{"formula": "trigonal Cd5HgS3Te3", "sg": "P3m1", "case": "antimony substituting for tellurium (SbTe) (site 2 of 3), substitution level 1/9", "xc": "GGA-PBEsol", "remark": "doubtful: the moment doesn't fit the electron count, so bands are partly filled on this k-mesh", "calculated gap between filled and empty levels [eV]": 0.000}
{"formula": "orthorhombic titanium tin oxide TiSn3O8", "sg": "Immm", "case": "aluminum substituting for tin (AlSn) (site 2 of 2), x_Al = 16.7%", "xc": "GGA-PBE", "calculated widest gap near the Fermi level [eV]": 1.934, "calculated gap between filled and empty levels [eV]": 0.000}